r2SCAN+D3(BJ) run on He (#194), pressurized to 1.5 GPa finished: B0 = 7 GPa